First-principles data

Formula & System & Functional & Remark & Stable charge with the Fermi level at the VBM of amorphous HfO2 [e] & Stable charge with the Fermi level at the CBM of amorphous HfO2 [e] \\
\hline
V_O defect in the interface region of a-HfO2 on a-Al2O3 & 3.0 Å into the amorphous Al2O3 from interface 1, at a site bonded to 3 Al & TASK & one site in one model; shallow levels aren't counted; a lower structure may be missing & 2 & 0.00 \\